At the HSEsol level, cubic Cu3Li (space group Pm-3m, No. 221) shows a theoretical band-gap energy of 0.00 eV.

According to PBEsol+DMFT, tetragonal Pt8Co (space group I4/mmm, No. 139) has a theoretical band-gap energy of 0.00 eV.

According to DSH, orthorhombic Sn2Ir3Ti3Li3Si (space group Imm2, No. 44) has a theoretical band-gap energy of 1.66 eV.

At the GGA-PBEsol level, monoclinic Au2AgTeSe3I (space group Cm, No. 8) (uniaxial strain ε = -1.5% along [001]) shows a theoretical band-gap energy of 0.40 eV.

According to r²SCAN, ErPdCu4 (space group F-43m) has a theoretical band-gap energy of 0.00 eV.

At the HSE12s level, Hf2CSn MAX phase (space group P6_3/mmc, No. 194) (sheared by +6.75% between the [1-100] and [0001] axes) shows a theoretical band-gap energy of 0.00 eV.

At the HSE level, tetragonal AlHg3La (space group I4mm, No. 107) (-1% equibiaxial strain in (001)) shows a theoretical band-gap energy of 0.00 eV.

According to r²SCAN+rVV10, monoclinic ordered Al0.5Ga0.5Te (space group Cm, No. 8) has a theoretical band-gap energy of 1.62 eV.